Calculated properties

Ta3NbRu4 (Imm2) / DFT-LDA (remark: doubtful: it includes the strain energy of another functional's geometry) / enthalpy of mixing ΔH$_{mix}$ from the Cmmm end members TaRu and NbRu -0.285 meV/atom